Relaxed structures from a DFT study of Ca on Al's site next to Zr on Al's site in AlN (P63mc)

They can include metastable forms and reference structures, such as a clean host or a free molecule. Learned potentials proposed many of the starting structures, and made any amorphous part.

A periodic cell (Al148CaN150Zr, charge +1, net moment 1 μB), relaxed in DD-r2SCAN (23.6% exact exchange):
300
Lattice="15.468 0 0 -7.734 13.3956 0 0 0 14.8518" pbc="T T T"
Al 3.099 1.793 -0.001
Al 6.185 1.799 -0.001
Al -1.531 4.483 0.004
Al 4.64 4.459 -0.001
Al 7.722 4.485 0.004
Al -0.013 7.111 0.003
Al 6.203 7.112 -0.001
Al 1.504 9.681 0.031
Al -1.57 9.811 0
Al -3.125 12.509 0.002
Al -0.153 12.538 0.033
N 4.637 9.638 1.845
N 6.35 12.602 1.842
N 0.031 1.821 1.887
N 3.105 1.791 1.889
N 6.19 1.786 1.89
N 9.261 1.818 1.893
N 12.381 1.79 1.899
N -1.539 4.473 1.897
N 1.554 4.465 1.889
N 4.642 4.457 1.89
N 7.73 4.466 1.895
N 10.828 4.469 1.891
N -3.092 7.146 1.89
N 0 7.143 1.895
N 3.08 7.108 1.888
N 6.201 7.103 1.892
N 9.28 7.145 1.892
N -4.64 9.826 1.891
N -1.548 9.824 1.893
N 1.547 9.819 1.901
N 7.725 9.831 1.891
N -6.14 12.514 1.89
N -3.09 12.506 1.891
N -0.033 12.505 1.896
N 2.964 12.563 2.051
Zr 4.665 11.602 2.395
Al 1.563 0.905 2.475
Al 4.644 0.897 2.477
Al 7.732 0.907 2.488
Al 10.799 0.962 2.511
Al 13.964 0.964 2.48
Al 0.012 3.591 2.481
Al 3.097 3.572 2.477
Al 6.188 3.572 2.478
Al 9.276 3.593 2.483
Al 12.377 3.586 2.479
Al 1.538 6.234 2.482
Al 4.642 6.233 2.477
Al 7.746 6.237 2.484
Al -1.552 6.253 2.482
Al 10.829 6.254 2.474
Al -3.099 8.926 2.477
Al -0.017 8.919 2.493
Al 3.065 8.86 2.495
Al 6.224 8.86 2.482
Al 9.285 8.928 2.474
Al -4.622 11.608 2.483
Al -1.57 11.604 2.495
Al 1.471 11.601 2.545
Al 7.815 11.618 2.48
N 1.549 0.895 4.367
N 4.641 0.893 4.367
N 7.736 0.891 4.379
N 10.825 0.916 4.401
N 13.924 0.896 4.372
N 0.002 3.577 4.37
N 3.094 3.573 4.367
N 6.188 3.572 4.367
N 9.279 3.579 4.373
N 12.376 3.577 4.37
N -1.548 6.254 4.369
N 1.545 6.25 4.37
N 4.64 6.251 4.368
N 7.736 6.252 4.372
N 10.827 6.255 4.364
N -3.095 8.931 4.366
N -0.001 8.928 4.377
N 3.091 8.929 4.38
N 6.187 8.927 4.369
N 9.278 8.933 4.364
N -4.638 11.609 4.371
N -1.552 11.609 4.379
N 1.52 11.597 4.417
N 7.738 11.613 4.368
N 4.651 11.604 4.466
Al 0.009 1.794 4.958
Al 3.096 1.789 4.952
Al 6.184 1.789 4.954
Al 9.275 1.8 4.973
Al 12.377 1.798 4.97
Al -1.545 4.469 4.953
Al 1.549 4.464 4.957
Al 4.641 4.462 4.953
Al 7.732 4.467 4.956
Al 10.828 4.471 4.953
Al -3.096 7.145 4.953
Al -0.003 7.138 4.958
Al 3.092 7.132 4.962
Al 6.189 7.135 4.96
Al 9.283 7.146 4.953
Al -4.641 9.822 4.953
Al -1.554 9.82 4.96
Al 1.539 9.814 4.987
Al 4.644 9.79 5.003
Al 7.737 9.823 4.958
Al -6.178 12.508 4.958
Al -3.099 12.507 4.959
Al -0.018 12.506 4.986
Al 3.065 12.522 4.977
Al 6.22 12.522 5
N 0.002 1.788 6.844
N 3.094 1.787 6.841
N 6.183 1.789 6.84
N -1.546 4.466 6.841
N 1.548 4.465 6.843
N 4.64 4.465 6.841
N 7.731 4.467 6.843
N 10.828 4.469 6.84
N -3.095 7.145 6.841
N -0.001 7.141 6.843
N 3.093 7.141 6.846
N 6.186 7.145 6.846
N 9.281 7.146 6.841
N -4.643 9.823 6.841
N -1.551 9.821 6.844
N 7.732 9.825 6.846
N -6.189 12.504 6.844
N -3.098 12.505 6.844
N 9.279 1.79 6.859
N 12.376 1.786 6.859
N 1.547 9.821 6.873
N 4.641 9.818 6.874
N -0.005 12.503 6.87
N 3.086 12.505 6.866
N 6.192 12.506 6.872
Al 1.549 0.896 7.428
Al 4.638 0.896 7.427
Al 7.727 0.902 7.429
Al 10.826 0.896 7.446
Al 13.927 0.901 7.442
Al 0 3.575 7.427
Al 3.094 3.572 7.427
Al 6.186 3.574 7.427
Al 9.281 3.581 7.428
Al 12.374 3.58 7.426
Al -1.55 6.25 7.426
Al 1.545 6.248 7.429
Al 4.641 6.247 7.429
Al 7.736 6.252 7.426
Al 10.827 6.253 7.427
Al -3.099 8.927 7.428
Al -0.011 8.923 7.429
Al 3.094 8.919 7.444
Al 6.194 8.926 7.443
Al 9.281 8.929 7.428
Al -4.642 11.608 7.427
Al -1.559 11.605 7.429
Al 4.636 11.614 7.445
Al 7.741 11.608 7.442
Al 1.546 11.612 7.453
N 1.549 0.895 9.315
N 4.639 0.895 9.316
N 7.725 0.902 9.31
N 10.827 0.888 9.345
N 13.928 0.894 9.323
N 0 3.574 9.315
N 3.094 3.572 9.316
N 6.186 3.574 9.315
N 9.281 3.58 9.312
N 12.373 3.58 9.31
N 1.546 6.25 9.317
N 4.641 6.248 9.316
N -1.551 6.25 9.313
N 7.735 6.253 9.313
N 10.826 6.252 9.316
N -3.099 8.928 9.316
N -0.013 8.922 9.312
N 3.099 8.921 9.325
N 6.19 8.929 9.327
N 9.28 8.93 9.316
N -4.644 11.607 9.313
N -1.56 11.603 9.313
N 4.635 11.613 9.347
N 7.736 11.608 9.326
N 1.549 11.612 9.362
Al 0.006 1.791 9.902
Al 3.094 1.788 9.901
Al 6.181 1.792 9.902
Al 9.269 1.798 9.889
Al 12.385 1.799 9.891
Al -1.547 4.466 9.898
Al 1.547 4.463 9.899
Al 4.64 4.463 9.901
Al 7.733 4.468 9.897
Al 10.828 4.468 9.902
Al -3.096 7.142 9.9
Al -0.005 7.134 9.896
Al 3.095 7.132 9.902
Al 6.189 7.138 9.899
Al 9.281 7.144 9.9
Al -4.643 9.822 9.9
Al -1.556 9.819 9.896
Al 1.54 9.796 9.873
Al 4.643 9.818 9.91
Al 7.739 9.821 9.905
Al -6.184 12.506 9.899
Al -3.104 12.505 9.895
Al -0.027 12.516 9.871
Al 3.102 12.508 9.949
Al 6.194 12.507 9.91
N 0.011 1.792 11.79
N 3.096 1.789 11.791
N 6.182 1.789 11.794
N 9.256 1.805 11.765
N 12.397 1.808 11.763
N -1.541 4.469 11.785
N 1.55 4.463 11.789
N 4.64 4.463 11.79
N 7.728 4.47 11.783
N 10.828 4.467 11.792
N -3.094 7.143 11.791
N -0.004 7.131 11.785
N 3.094 7.132 11.792
N 6.188 7.132 11.784
N 9.281 7.144 11.79
N -4.641 9.824 11.79
N -1.552 9.821 11.79
N 1.533 9.781 11.755
N 4.643 9.807 11.802
N 7.739 9.821 11.792
N -6.178 12.509 11.784
N -3.105 12.508 11.783
N -0.042 12.516 11.755
N 6.201 12.509 11.8
N 3.083 12.497 11.915
Al 1.471 11.566 12.217
Al 1.552 0.897 12.374
Al 4.637 0.895 12.372
Al 7.731 0.902 12.361
Al 13.927 0.911 12.364
Al 10.83 0.988 12.356
Al 0.002 3.577 12.372
Al 3.095 3.572 12.373
Al 6.188 3.576 12.372
Al 9.273 3.588 12.374
Al 12.382 3.586 12.38
Al -1.551 6.247 12.373
Al 1.544 6.243 12.37
Al 4.644 6.244 12.372
Al 7.736 6.249 12.372
Al 10.827 6.252 12.376
Al -3.101 8.926 12.374
Al -0.018 8.906 12.36
Al 3.087 8.914 12.354
Al 6.204 8.909 12.365
Al 9.285 8.927 12.377
Al -4.643 11.609 12.37
Al -1.575 11.608 12.356
Al 4.701 11.578 12.417
Al 7.758 11.608 12.367
N 1.144 11.376 14.122
N 10.829 1.195 14.182
N 1.557 0.899 14.267
N 4.646 0.894 14.268
N 7.748 0.889 14.267
N 13.931 0.92 14.254
N 0.008 3.584 14.264
N 3.097 3.573 14.265
N 6.187 3.575 14.266
N 9.254 3.636 14.261
N 12.404 3.63 14.269
N 1.544 6.248 14.264
N 4.643 6.244 14.267
N -1.55 6.256 14.264
N 7.74 6.251 14.261
N 10.828 6.261 14.266
N -3.102 8.926 14.266
N -0.039 8.887 14.258
N 3.08 8.92 14.253
N 6.232 8.871 14.251
N 9.288 8.927 14.269
N 4.85 11.488 14.306
N -4.635 11.605 14.26
N -1.604 11.596 14.252
N 7.805 11.604 14.251
Ca 2.935 12.504 14.648
Al 0.014 1.804 14.845
Al 12.389 1.849 14.843
Al 9.275 1.873 14.848
Al 1.553 4.462 14.85
Al 10.83 4.478 14.844
Al -3.097 7.142 14.849
Al 3.095 7.117 14.847
Al 9.281 7.143 14.849
Al 4.689 9.728 14.798
Al -4.642 9.822 14.849
Al 7.744 9.82 14.837
Al -6.155 12.511 14.849
Al 6.288 12.526 14.793

A periodic cell (Al148CaN150Zr), relaxed in DD-r2SCAN (23.6% exact exchange):
300
Lattice="15.468 0 0 -7.734 13.3956 0 0 0 14.8518" pbc="T T T"
Al 0.006 1.788 0.007
Al 3.092 1.792 0.006
Al 6.178 1.788 0.007
Al 9.243 1.859 0.019
Al 12.409 1.859 0.019
Al -1.528 4.487 0.014
Al 1.551 4.465 0.003
Al 4.633 4.465 0.003
Al 7.712 4.487 0.014
Al 10.826 4.478 0.004
Al -3.094 7.147 0.002
Al -0.007 7.125 0.01
Al 3.092 7.146 -0.001
Al 6.191 7.125 0.01
Al 9.279 7.147 0.002
Al -4.642 9.825 0
Al -6.167 12.506 0.008
Al -3.117 12.506 0.008
Ca 3.092 12.467 0.018
N -0.003 1.786 1.898
N 3.092 1.789 1.895
N 6.187 1.786 1.898
N 9.278 1.793 1.907
N 12.374 1.793 1.907
N -1.544 4.468 1.903
N 1.547 4.465 1.893
N 4.637 4.465 1.893
N 7.728 4.468 1.903
N 10.826 4.464 1.899
N -3.095 7.144 1.893
N -0.001 7.139 1.9
N 3.092 7.146 1.892
N 6.186 7.139 1.9
N 9.279 7.144 1.893
N -4.642 9.825 1.892
N -1.55 9.824 1.891
N 1.541 9.825 1.898
N 4.643 9.825 1.898
N 7.734 9.824 1.891
N -6.183 12.506 1.898
N -3.1 12.506 1.898
N -0.003 12.501 1.9
N 6.188 12.501 1.9
N 3.092 12.506 2.229
Al 1.547 0.893 2.479
Al 4.638 0.893 2.479
Al 7.735 0.888 2.488
Al 13.917 0.888 2.487
Al 0.002 3.573 2.48
Al 3.092 3.573 2.479
Al 6.182 3.573 2.48
Al 9.276 3.578 2.491
Al 12.376 3.578 2.491
Al -1.549 6.254 2.482
Al 1.548 6.252 2.477
Al 4.637 6.252 2.477
Al 7.733 6.254 2.483
Al 10.826 6.255 2.476
Al -3.096 8.932 2.474
Al -0.003 8.928 2.477
Al 3.092 8.937 2.475
Al 6.188 8.929 2.477
Al 9.28 8.932 2.474
Al -4.642 11.608 2.481
Al -1.553 11.609 2.478
Al 7.737 11.609 2.478
Al 10.826 0.912 2.555
Al 1.528 11.6 2.552
Al 4.656 11.6 2.552
N 1.547 0.894 4.368
N 4.637 0.894 4.368
N 7.735 0.895 4.385
N 10.826 0.939 4.44
N 13.917 0.895 4.385
N 0.001 3.574 4.368
N 3.092 3.573 4.367
N 6.183 3.574 4.368
N 9.275 3.577 4.383
N 12.377 3.577 4.383
N 1.546 6.249 4.367
N 4.638 6.249 4.367
N -1.55 6.253 4.37
N 7.735 6.253 4.37
N 10.826 6.254 4.366
N -3.097 8.93 4.365
N -0.007 8.924 4.369
N 3.092 8.93 4.371
N 6.191 8.924 4.369
N 9.281 8.93 4.365
N -4.642 11.608 4.369
N -1.557 11.609 4.369
N 1.509 11.589 4.436
N 4.675 11.589 4.436
N 7.742 11.609 4.369
Al 0.004 1.789 4.949
Al 3.092 1.788 4.95
Al 6.181 1.789 4.949
Al -0.002 7.142 4.948
Al 3.092 7.142 4.948
Al 6.186 7.142 4.948
Al -4.642 9.823 4.95
Al -1.551 9.822 4.948
Al 7.735 9.822 4.948
Al -6.184 12.503 4.95
Al -3.099 12.503 4.95
Al 3.092 12.505 4.905
Al 9.273 1.797 4.988
Al 12.379 1.797 4.988
Al -1.542 4.471 4.951
Al 1.548 4.466 4.951
Al 4.637 4.466 4.951
Al 7.726 4.471 4.951
Al 10.826 4.472 4.952
Al -3.096 7.147 4.95
Al 9.28 7.147 4.95
Al 1.539 9.807 4.969
Al 4.646 9.807 4.969
Al -0.019 12.5 4.971
Al 6.204 12.5 4.971
N 0.008 1.792 6.836
N 3.092 1.789 6.838
N 6.176 1.792 6.836
N -1.542 4.47 6.839
N 1.547 4.465 6.841
N 4.637 4.465 6.841
N 7.726 4.47 6.839
N 10.826 4.474 6.839
N -3.096 7.146 6.841
N -0.001 7.141 6.837
N 3.092 7.137 6.837
N 6.185 7.141 6.837
N 9.28 7.146 6.841
N -4.642 9.823 6.841
N -1.552 9.821 6.838
N 7.737 9.821 6.838
N -6.185 12.504 6.839
N -3.099 12.504 6.839
N 3.092 12.508 6.849
N 9.276 1.79 6.887
N 12.376 1.79 6.887
N 1.543 9.809 6.853
N 4.641 9.809 6.853
N -0.016 12.503 6.855
N 6.2 12.503 6.855
Al 1.551 0.893 7.421
Al 4.634 0.893 7.421
Al 7.711 0.891 7.417
Al 10.826 0.885 7.447
Al 13.941 0.891 7.417
Al 0.003 3.575 7.423
Al 3.092 3.573 7.425
Al 6.181 3.575 7.423
Al 9.276 3.594 7.417
Al 12.376 3.594 7.417
Al -1.547 6.256 7.421
Al 1.546 6.251 7.423
Al 4.638 6.251 7.423
Al 7.731 6.256 7.421
Al 10.826 6.259 7.427
Al -3.096 8.931 7.426
Al -0.009 8.924 7.422
Al 3.092 8.919 7.423
Al 6.193 8.924 7.422
Al 9.281 8.931 7.426
Al -4.642 11.608 7.424
Al -1.559 11.604 7.426
Al 1.54 11.603 7.404
Al 4.644 11.603 7.404
Al 7.743 11.604 7.426
N 1.553 0.891 9.31
N 4.631 0.891 9.31
N 7.702 0.891 9.296
N 13.95 0.891 9.296
N 0.002 3.574 9.315
N 3.092 3.572 9.315
N 6.183 3.574 9.315
N 9.275 3.603 9.3
N 12.378 3.603 9.3
N -1.549 6.258 9.309
N 1.545 6.25 9.313
N 4.639 6.25 9.313
N 7.733 6.258 9.309
N 10.826 6.257 9.319
N -3.098 8.93 9.316
N -0.016 8.922 9.305
N 3.092 8.918 9.305
N 6.2 8.922 9.305
N 9.282 8.93 9.316
N -4.642 11.607 9.313
N -1.56 11.603 9.312
N 1.531 11.594 9.301
N 4.653 11.595 9.301
N 7.745 11.603 9.312
N 10.826 0.89 9.423
Al 9.212 1.825 9.831
Al 12.44 1.825 9.831
Al 0.02 1.79 9.898
Al 3.092 1.787 9.899
Al 6.164 1.79 9.898
Al -1.535 4.482 9.896
Al 1.549 4.468 9.901
Al 4.635 4.468 9.901
Al 7.72 4.482 9.896
Al 10.826 4.476 9.897
Al -3.093 7.148 9.9
Al -0.001 7.143 9.898
Al 3.092 7.139 9.902
Al 6.186 7.143 9.898
Al 9.278 7.148 9.9
Al -4.642 9.824 9.901
Al -1.551 9.82 9.901
Al 1.537 9.797 9.878
Al 4.647 9.797 9.878
Al 7.736 9.82 9.901
Al 3.092 12.426 9.873
Al -6.183 12.502 9.899
Al -3.1 12.502 9.899
Al -0.017 12.5 9.877
Al 6.201 12.501 9.877
N 9.105 1.892 11.716
N 12.547 1.892 11.716
N 0.043 1.797 11.789
N 3.092 1.791 11.789
N 6.141 1.797 11.789
N -1.517 4.5 11.784
N 1.552 4.469 11.79
N 4.632 4.469 11.79
N 7.701 4.5 11.784
N 10.826 4.458 11.796
N -3.094 7.145 11.793
N 0 7.136 11.784
N 3.092 7.132 11.791
N 6.184 7.136 11.784
N 9.279 7.145 11.793
N -4.642 9.824 11.791
N -1.55 9.822 11.793
N 1.528 9.76 11.752
N 4.656 9.76 11.752
N 7.734 9.822 11.793
N 3.092 12.321 11.793
N -6.181 12.506 11.787
N -3.103 12.506 11.787
N -0.022 12.517 11.758
N 6.206 12.517 11.758
Zr 10.826 0.937 12.228
Al 1.566 0.891 12.381
Al 4.619 0.891 12.381
Al 7.655 0.894 12.374
Al 13.997 0.894 12.374
Al 0.013 3.582 12.377
Al 3.092 3.574 12.376
Al 6.171 3.582 12.377
Al 9.232 3.644 12.387
Al 12.421 3.644 12.387
Al -1.539 6.269 12.382
Al 1.546 6.251 12.377
Al 4.638 6.251 12.377
Al 7.723 6.269 12.382
Al 10.826 6.261 12.38
Al -3.098 8.932 12.38
Al -0.012 8.908 12.381
Al 3.092 8.919 12.367
Al 6.197 8.908 12.381
Al 9.282 8.932 12.38
Al 1.461 11.515 12.358
Al 4.723 11.515 12.358
Al -4.642 11.608 12.378
Al -1.563 11.608 12.379
Al 7.747 11.608 12.379
N 10.826 1.19 14.201
N 1.288 11.459 14.17
N 4.896 11.459 14.17
N 1.552 0.896 14.273
N 4.633 0.896 14.273
N 7.731 0.894 14.266
N 13.922 0.894 14.266
N 0.004 3.574 14.271
N 3.092 3.572 14.267
N 6.181 3.574 14.271
N 9.249 3.629 14.27
N 12.403 3.629 14.27
N 1.546 6.246 14.27
N 4.638 6.246 14.27
N -1.549 6.253 14.271
N 7.734 6.253 14.27
N 10.826 6.258 14.268
N -3.103 8.927 14.268
N -0.038 8.876 14.268
N 3.092 8.933 14.266
N 6.222 8.876 14.268
N 9.287 8.927 14.268
N -4.642 11.609 14.267
N -1.611 11.608 14.266
N 7.795 11.608 14.266
Al -1.556 9.82 14.847
Al 1.495 9.782 14.846
Al 4.69 9.782 14.846
Al 7.74 9.82 14.847
Al -0.058 12.474 14.848
Al 6.242 12.474 14.848

A periodic cell (Al148CaN150Zr, charge -1, net moment 1 μB), relaxed in DD-r2SCAN (23.6% exact exchange):
300
Lattice="15.468 0 0 -7.734 13.3956 0 0 0 14.8518" pbc="T T T"
Al 0.01 1.794 0.002
Al 3.096 1.788 0.004
Al 6.187 1.786 0.008
Al 9.261 1.867 0.014
Al 12.427 1.867 0.014
Al -1.529 4.486 0.008
Al 1.551 4.462 0.003
Al 4.64 4.461 0.004
Al 7.723 4.484 0.008
Al 10.829 4.481 0
Al -3.095 7.145 0
Al -0.009 7.118 0.008
Al 3.091 7.131 0.002
Al 6.199 7.125 0.006
Al 9.279 7.146 0
Al 1.503 9.737 0.014
Al -4.643 9.824 0
Al -1.56 9.813 0
Al -6.165 12.501 0.006
Al -3.116 12.502 0.008
Al -0.08 12.478 0.014
N 4.635 9.521 1.788
N 2.753 12.699 1.841
N 6.446 12.657 1.788
N 0.034 1.843 1.89
N 3.099 1.791 1.892
N 6.177 1.792 1.896
N 12.379 1.8 1.906
N 9.23 1.873 1.896
N -1.544 4.476 1.901
N 1.548 4.464 1.892
N 4.638 4.457 1.892
N 7.725 4.477 1.897
N 10.828 4.478 1.896
N -3.095 7.145 1.892
N -0.008 7.136 1.901
N 3.061 7.086 1.89
N 6.213 7.09 1.893
N 9.283 7.145 1.894
N -4.64 9.82 1.894
N -1.557 9.816 1.896
N 1.537 9.812 1.906
N 7.729 9.826 1.886
N -6.127 12.507 1.893
N -3.109 12.504 1.897
N -0.101 12.503 1.896
Ca 4.602 11.631 2.38
Al 1.551 0.897 2.469
Al 4.637 0.893 2.477
Al 7.728 0.896 2.471
Al 13.97 0.93 2.47
Al 10.761 0.964 2.483
Al 0.008 3.593 2.484
Al 3.092 3.572 2.476
Al 6.185 3.574 2.477
Al 9.267 3.614 2.491
Al 12.375 3.583 2.486
Al 1.532 6.234 2.484
Al 4.639 6.245 2.469
Al 7.743 6.244 2.486
Al -1.554 6.255 2.485
Al 10.828 6.259 2.478
Al -3.1 8.925 2.478
Al -0.009 8.923 2.486
Al 3.086 8.869 2.47
Al 6.189 8.877 2.465
Al 9.274 8.934 2.472
Al -4.63 11.604 2.486
Al -1.59 11.6 2.491
Al 1.451 11.631 2.483
Al 7.781 11.634 2.465
N 1.547 0.896 4.366
N 4.638 0.893 4.37
N 7.731 0.894 4.372
N 10.817 0.913 4.383
N 13.924 0.9 4.374
N -0.001 3.58 4.376
N 3.091 3.573 4.369
N 6.186 3.574 4.37
N 9.277 3.587 4.382
N 12.373 3.579 4.377
N 1.539 6.247 4.376
N 4.638 6.249 4.366
N -1.552 6.254 4.374
N 7.736 6.252 4.377
N 10.826 6.256 4.37
N -3.099 8.928 4.37
N -0.007 8.928 4.377
N 3.089 8.924 4.374
N 6.184 8.926 4.369
N 9.277 8.932 4.366
N -4.64 11.606 4.377
N -1.562 11.605 4.382
N 1.524 11.608 4.383
N 7.736 11.614 4.369
N 4.631 11.614 4.632
Al 3.092 1.787 4.949
Al 6.185 1.787 4.949
Al 4.638 4.466 4.949
Al 6.184 7.145 4.95
Al 7.725 9.828 4.944
Al -6.19 12.504 4.95
Al 0 1.789 4.951
Al 9.274 1.795 4.961
Al 12.372 1.784 4.954
Al -1.548 4.468 4.956
Al 1.547 4.465 4.957
Al 7.728 4.47 4.959
Al 10.826 4.471 4.957
Al -3.097 7.146 4.955
Al -0.003 7.143 4.956
Al 3.09 7.142 4.951
Al 9.279 7.149 4.952
Al -4.645 9.822 4.952
Al -1.553 9.821 4.957
Al 1.547 9.825 4.954
Al 4.636 9.819 4.994
Al -3.101 12.505 4.959
Al -0.012 12.503 4.961
Al 3.074 12.513 4.991
Al 6.189 12.508 4.994
N 0.005 1.794 6.842
N 3.094 1.788 6.841
N 6.183 1.788 6.84
N -1.547 4.468 6.844
N 1.548 4.464 6.845
N 4.639 4.463 6.841
N 7.729 4.466 6.847
N 10.826 4.47 6.845
N -3.096 7.145 6.845
N -0.003 7.142 6.844
N 3.089 7.136 6.842
N 6.188 7.137 6.841
N 9.281 7.145 6.842
N -4.641 9.822 6.842
N -1.552 9.821 6.845
N 7.734 9.823 6.84
N -6.181 12.505 6.841
N -3.097 12.506 6.847
N 9.275 1.794 6.855
N 12.371 1.787 6.854
N 1.544 9.825 6.854
N 4.638 9.79 6.887
N -0.01 12.503 6.855
N 3.057 12.523 6.887
N 6.215 12.521 6.887
Al 1.548 0.895 7.422
Al 4.639 0.896 7.427
Al 7.728 0.896 7.425
Al 10.82 0.898 7.449
Al 13.927 0.904 7.434
Al 0.001 3.575 7.425
Al 3.094 3.572 7.426
Al 6.184 3.571 7.427
Al 9.278 3.579 7.426
Al 12.373 3.576 7.423
Al 1.544 6.249 7.425
Al 4.639 6.249 7.422
Al -1.549 6.252 7.427
Al 7.734 6.251 7.423
Al 10.826 6.254 7.429
Al -3.097 8.93 7.429
Al -0.004 8.929 7.423
Al 3.087 8.919 7.434
Al 6.192 8.921 7.431
Al 9.279 8.931 7.422
Al -4.641 11.609 7.423
Al -1.554 11.608 7.426
Al 1.538 11.613 7.449
Al 4.634 11.613 7.376
Al 7.744 11.609 7.431
N 1.551 0.896 9.311
N 4.641 0.895 9.317
N 7.728 0.896 9.311
N 10.826 0.892 9.349
N 13.927 0.905 9.317
N 0.001 3.576 9.314
N 3.094 3.571 9.316
N 6.186 3.57 9.317
N 9.281 3.579 9.314
N 12.374 3.582 9.31
N 1.544 6.248 9.314
N 4.64 6.246 9.311
N 7.737 6.249 9.311
N -1.549 6.252 9.315
N 10.828 6.253 9.317
N -3.095 8.929 9.317
N -0.009 8.926 9.31
N 3.086 8.918 9.317
N 6.198 8.921 9.316
N 9.286 8.927 9.31
N -4.638 11.607 9.311
N -1.553 11.606 9.314
N 1.546 11.611 9.349
N 4.638 11.611 9.31
N 7.747 11.605 9.316
Al 0.007 1.79 9.899
Al 3.095 1.786 9.902
Al 6.186 1.786 9.907
Al 9.269 1.794 9.894
Al 12.382 1.798 9.891
Al -1.546 4.467 9.898
Al 1.547 4.464 9.9
Al 4.64 4.463 9.902
Al 7.732 4.467 9.898
Al 10.828 4.468 9.901
Al -3.094 7.144 9.902
Al -0.002 7.142 9.898
Al 3.093 7.136 9.899
Al 6.188 7.137 9.894
Al 9.281 7.144 9.899
Al -4.641 9.823 9.899
Al -1.549 9.821 9.901
Al 1.54 9.81 9.891
Al 4.642 9.816 9.874
Al 7.74 9.82 9.893
Al -6.18 12.505 9.894
Al -3.096 12.503 9.898
Al -0.013 12.508 9.894
Al 3.105 12.496 9.933
Al 6.194 12.504 9.874
N 0.012 1.793 11.784
N 3.098 1.787 11.792
N 6.189 1.784 11.799
N 9.258 1.806 11.773
N 12.388 1.809 11.765
N -1.541 4.47 11.785
N 1.55 4.463 11.788
N 4.641 4.46 11.792
N 7.729 4.468 11.784
N 10.829 4.469 11.791
N -3.093 7.144 11.792
N -0.001 7.136 11.785
N 3.093 7.129 11.784
N 6.188 7.126 11.776
N 9.281 7.143 11.788
N -4.639 9.823 11.788
N -1.549 9.82 11.791
N 1.533 9.8 11.765
N 4.647 9.793 11.761
N 7.743 9.818 11.774
N -6.171 12.51 11.776
N -3.099 12.505 11.784
N -0.03 12.512 11.773
N 6.216 12.512 11.761
N 3.114 12.49 11.888
Al 10.82 0.965 12.344
Al 1.48 11.58 12.344
Al 1.551 0.893 12.376
Al 4.642 0.891 12.378
Al 7.741 0.889 12.386
Al 13.925 0.903 12.353
Al 0.003 3.575 12.375
Al 3.095 3.571 12.377
Al 6.189 3.571 12.378
Al 9.275 3.588 12.376
Al 12.382 3.585 12.38
Al 1.546 6.247 12.375
Al 4.642 6.247 12.376
Al 7.734 6.25 12.374
Al -1.546 6.251 12.376
Al 10.827 6.254 12.379
Al -3.097 8.929 12.379
Al -0.008 8.916 12.38
Al 3.086 8.921 12.352
Al 6.202 8.91 12.353
Al 9.283 8.929 12.377
Al -4.639 11.61 12.374
Al -1.564 11.606 12.376
Al 4.72 11.563 12.357
Al 7.759 11.606 12.353
N 13.928 0.922 14.232
N 10.859 1.18 14.206
N 3.072 8.91 14.232
N 6.237 8.874 14.224
N 1.313 11.438 14.206
N 4.849 11.489 14.227
N 7.808 11.594 14.224
N 1.554 0.895 14.267
N 4.642 0.892 14.27
N 7.747 0.885 14.282
N 0.006 3.581 14.263
N 3.096 3.571 14.267
N 6.188 3.571 14.27
N 9.261 3.629 14.26
N 12.401 3.634 14.268
N 1.542 6.241 14.263
N 4.642 6.244 14.267
N 7.74 6.249 14.259
N -1.551 6.253 14.265
N 10.827 6.262 14.267
N -3.103 8.925 14.267
N -0.041 8.875 14.268
N 9.29 8.925 14.265
N -4.636 11.605 14.259
N -1.606 11.597 14.26
Zr 3.015 12.547 14.618
Al 4.682 9.719 14.824
Al 7.737 9.821 14.837
Al 6.299 12.518 14.824
